Simulation summary

crystal & case & theory & remark & stable charge state q for any E$_{F}$ in the a-InGaZn$_{4}$O$_{7}$ gap [e] \\
\hline
missing O atom near the interface of amorphous HfO$_{2}$ with amorphous InGaZn$_{4}$O$_{7}$ & 1.0 Å from interface 1 on the amorphous HfO$_{2}$ side & HISS & one site in one model; shallow levels aren't counted; the defect moves or rebonds away from this site; a lower structure may be missing & 2 \\